BiFeO$_4$ [Cmmm], neutral $\mathrm{O_{i}}$, pure-element reservoirs, 24-atom supercell by GGA-PBEsol (remark: doubtful) → formation energy 0.35 eV
InMnHfS$_3$ [Cmcm], neutral $\mathrm{Vac_{S}}$ (4-fold site), pure-element reservoirs, 36-atom supercell by r2SCAN meta-GGA (remark: not the ground state) → formation energy 3.76 eV
CdZn6Se3Te4 [R3m], neutral Te vacancy (site 4 of 4), 42-atom cell, from the pure elements by rMS-RPBEl (remark: doubtful: it includes the strain energy of another functional's geometry) → formation energy 3.01 eV
Zn$_6$Pt$_3$Ba$_2$ [P31m], neutral $\mathrm{H_{i}}$, pure-element reservoirs, 33-atom supercell by r2SCAN meta-GGA → formation energy -0.34 eV